Hf4Ti2RhIr5Bi2Sb4 (P21/m) by DFT-r2SCAN -> calculated band gap Eg 0.00 eV
YAlSe2S (Pnma) by r2SCAN+rVV10 -> calculated band gap Eg 2.09 eV
olivine-type Ca2GeS4 by DFT-HSE06 -> calculated band gap Eg 3.69 eV
Y3Ni2B2N3 (I4/mmm) by DFT-r2SCAN -> calculated band gap Eg 0.00 eV
Ca3Ta2Nb2O8F2 (P21/m) by DFT-HSE06 -> calculated band gap Eg 2.05 eV
PaCoGe (P63mc) by DFT-HSE06 -> calculated band gap Eg 0.27 eV
SiSe2 (I-4) by DFT-r2SCAN -> calculated band gap Eg 2.94 eV; vs experiment: SiSe2 (phase not stated): band gap = 2.4 eV
Pd3SnO8 (Pm) by DFT-HSE06 -> calculated band gap Eg 1.80 eV
Sb3AsSe5S (P3m1) by HSE06 with spin-orbit coupling -> calculated band gap Eg 0.37 eV
ScVCoB6 (Pmma) by DFT-r2SCAN -> calculated band gap Eg 0.00 eV
BaCd2Sb2 (P-3m1) by DFT-r2SCAN (remark: without spin-orbit coupling) -> calculated band gap Eg 0.22 eV
Sr2FeCrAsO3 (P4/nmm) by DFT-r2SCAN -> calculated band gap Eg 0.34 eV
K2HgZn2SiTe6 (C2/c) by DFT-HSE06 -> calculated band gap Eg 1.79 eV
Si26BC24N (Pm) by DFT-HSE06 -> calculated band gap Eg 0.00 eV
RbLu7Ga6Si2O24 (C2) by r2SCANh -> calculated band gap Eg 4.64 eV
Sr4Dy4AgCu2AuTe6Se6 (Pm) by DFT-HSE06 (remark: 4f levels left out) -> calculated band gap Eg 1.12 eV